Computed values

ordered Au3Ta0.5Nb0.5S4 [P-4m2] was studied in PET-MAD-S 1.6 (machine-learned potential), where its mean atomic volume equals 25.6 Å³/atom.

Ni3In [Pm-3m] (-1.2% uniaxial strain along [001]) was studied in r²SCAN, where its mean atomic volume equals 12.6 Å³/atom.